compound, system, method, remark, result
single Cl atom on free-standing monolayer 1H-MoS2 with O substituting one S in the top layer, as landed from underneath, r2SCAN+rVV10, -, height above the sheet's mid-plane -3.94 Å; Bader charge of Cl -0.32 e; magnetic moment in the PAW sphere of Cl 0.40 μB; shortest distance from the guest Cl to the sheet's S 2.43 Å; largest displacement of an atom of the sheet 0.05 Å; net spin moment 1 μB
one Sc atom on free-standing monolayer 1H-WS2 with two neighbouring S vacancies in the upper face, where it lands from above, r2SCAN+rVV10, this method missed its lab check, height above the sheet's mid-plane 2.14 Å
Cs adatom on a free-standing 1T-HfS2 monolayer containing a single top-layer S vacancy, "adsorption from the upper side, relaxed", r2SCAN+rVV10, this method missed its lab check, height above the sheet's mid-plane 3.45 Å
one Sc atom on free-standing monolayer 1T-TiS2 with one S vacancy in the upper face, where it lands from above, r2SCAN+rVV10, this method missed its lab check, height above the sheet's mid-plane 1.49 Å
Cd adatom on a free-standing 1T-PtS2 monolayer containing a single top-layer S vacancy, at the saddle point for penetration through the sheet, r2SCAN+rVV10, -, height above the sheet's mid-plane 1.18 Å; Bader charge of Cd 0.68 e; Hirshfeld moment of Cd 0.00 μB; net spin moment 0.0 μB; shortest Cd-Pt distance 2.57 Å; deformation energy of the sheet 3.72 eV
single Cl atom on a freestanding h-BN monolayer with one N vacancy, "at the permeation transition state, relaxed defect with two inequivalent sides, one labeled upper", r2SCAN+rVV10, -, height above the sheet's mid-plane -0.21 Å; Bader charge of Cl -0.85 e; magnetic moment in the PAW sphere of Cl 0.04 μB; shortest distance from the guest Cl to the sheet's B 1.75 Å; largest displacement of an atom of the sheet 1.39 Å; deformation energy of the sheet 3.74 eV